p(2×2) asymmetric-dimer reconstruction of clean Ge(100), N atom (bonded to 2 C and Ti; one of 2 alike) of intact adsorbed Ti(NMe2)4, adsorption density 0.78 nm⁻² by r2SCAN on r2SCAN+rVV10 geometries (remark: less sure, as electrons probably drifted into a level that the hole pulls down) => Bader charge of N (with the core hole, counting its charge) -1.18 e, adsorbate's gain of Bader electrons with the core hole (which overstates the charge transfer) 0.45
clean Cu(100), N atom (in N2; bonded to N) of reacted N2O (split into N2 (on Cu) and O (on Cu)), adsorption density 0.99 nm⁻² by r2SCAN on r2SCAN+rVV10 geometries (remark: other products may be lower) => Bader charge of N (ground state) 0.23 e, Bader charge of N (with the core hole, counting its charge) -0.63 e, adsorbate's gain of Bader electrons with the core hole (which overstates the charge transfer) 1.06
AlN, nearest-neighbor Li_Al–H_i pair, charge state -1 by r²SCAN => Bader charge of N (one atom 1.9 Å from the defect's centre) -2.03 e, Bader charge of N (mean over 3 atoms 2.1 Å from the defect's centre) -2.35 e, Bader charge of Al (mean over 3 atoms 3.0 Å from the defect's centre) 2.40 e, Bader charge of Al (mean over 5 atoms 3.1 Å from the defect's centre) 2.40 e, Bader charge of N (one atom 3.2 Å from the defect's centre) -2.41 e, Bader charge of Al (mean over 3 atoms 3.2 Å from the defect's centre) 2.39 e
GaN, nearest-neighbor Ge_Ga–Zn_Ga pair, charge 0, atom: N with 1 Ge at 1.85 Å, 2 Ga at 1.95 to 1.96 Å and 1 Zn at 2.07 Å, 1.8 Å from the defect by r²SCAN => Bader charge of N (ground state) -1.60 e, change in the Bader charge of N (from the perfect crystal) 0.01 e
OH-covered β-Ga2O3(010) (terminal hydroxyl density 5.8 nm⁻², bridging hydroxyl density 5.8 nm⁻²), N atom (in C8H26HfN4; bonded to H, 2 C and Hf; donating an H bond to O; one of 2 alike) of reacted Hf(NMe2)4 (turned into C8H26HfN4 (with H2 from the slab, on O)), adsorption density 0.73 nm⁻² by r2SCAN on r2SCAN+rVV10 geometries (remark: other products may be lower) => Bader charge of N (ground state) -1.28 e, Bader charge of N (with the core hole, counting its charge) -1.24 e, adsorbate's gain of Bader electrons with the core hole (which overstates the charge transfer) 0.12
bare β-Si3N4 (0001) surface, surface N atom (bonded to 2 Si, and to Ti of the adsorbate; 0.2 Å below the adsorbate-free surface's top heavy atom) beside intact adsorbed Ti(OiPr)4, adsorption density 0.67 nm⁻² by r2SCAN on r2SCAN+rVV10 geometries (remark: the surface is metastable, as it has a lower form) => Bader charge of N (ground state) -2.07 e, Bader charge of N (with the core hole, counting its charge) -1.61 e
additional N atom in a-Ru37Ta37N26, in one cell, at the highest saddle of the easiest endless path, with nearby atoms Ta 1.93, Ru 1.98, Ta 2.12 Å away by r²SCAN (remark: a learned potential made the glass) => Bader charge of N -1.29 e, rough partial volume of N 9.6 Å³, largest displacement of a host atom (one of N) 0.63 Å
Ru(0001) slab with H adatoms in threefold fcc sites at full monolayer coverage, N atom (in a molecule with no bond to the surface; bonded to H, C and N) of intact adsorbed benzotriazole, adsorption density 0.99 nm⁻² by r2SCAN on r2SCAN+rVV10 geometries => Bader charge of N (ground state) -0.90 e
clean C54-TiSi2(001), N atom (in C6H18HfN3; bonded to 2 C and Hf) of reacted HfCp(NMe2)3 (split into C6H18HfN3 (on Si and Ti) and C5H5 (on Ti)), adsorption density 0.64 nm⁻² by r2SCAN on r2SCAN+rVV10 geometries (remark: the thin slab distorts; the surface is metastable, as it has a lower form; other products may be lower) => Bader charge of N (ground state) -1.27 e
clean TiN(100) slab, N atom (in C3H8N; bonded to 2 C, and to Ti of the surface) of the adsorbed product of the step Zr(NEtMe)4 → Zr(NEtMe)3* + NEtMe*, adsorption density 0.86 nm⁻² by r2SCAN on r2SCAN+rVV10 geometries (remark: the product may have lower forms; the hole is probably overscreened in this small cell) => Bader charge of N (with the core hole, counting its charge) -1.19 e, adsorbate's gain of Bader electrons with the core hole (which overstates the charge transfer) 0.61
clean Al(111), N atom (bonded to 2 C and Hf; one of 2 alike) of intact adsorbed HfCp(NMe2)3, adsorption density 0.91 nm⁻² by r2SCAN on r2SCAN+rVV10 geometries (remark: the hole is probably overscreened in this small cell; a charge-transfer final state, so the main line may lie higher) => Bader charge of N (with the core hole, counting its charge) -1.20 e, adsorbate's gain of Bader electrons with the core hole (which overstates the charge transfer) 0.70
2×1-reconstructed Si(100) slab with both atoms of every dimer singly H-terminated, N atom (in a molecule with no bond to the surface; bonded to 2 C and Ta; N-C 1.45 Å, N-Ta 1.98 Å) of intact adsorbed Ta(NMe2)5, adsorption density 0.85 nm⁻² by r2SCAN on r2SCAN+rVV10 geometries => Bader charge of N (ground state) -1.28 e, Bader charge of N (with the core hole, counting its charge) -1.20 e, adsorbate's gain of Bader electrons with the core hole (which overstates the charge transfer) 0.09